At the a learned potential, at 300 K with vibrations, on a structure that the potential relaxed and DFT didn't level, YTaB4 [P6/mmm] shows a MLIP atomic volume at 300 K with phonon contributions of 10.33 Å³/atom.